Simulation summary

A surface O atom (bonded to Si, and to Hf of the adsorbate; 0.3 Å below the adsorbate-free surface's top heavy atom) beside reacted Hf(OiPr)4 (turned into C12H29HfO4 (with H from the slab, on O)) on α-cristobalite SiO₂(101) slab with single (Q3) silanols at a coverage of 4.9 nm⁻² (surface coverage 0.61 nm⁻²) was studied in PBEsol ΔSCF on r2SCAN+rVV10 geometries (remark: its lab check passed, but had no case like this; other products may be lower), where its core-level O 1s binding energy (from the vacuum level of the adsorbate-free surface, calibrated to one measured line) equals 536.01 eV and its core-level O 1s binding-energy shift (relative to the substrate's own line) equals -1.93 eV.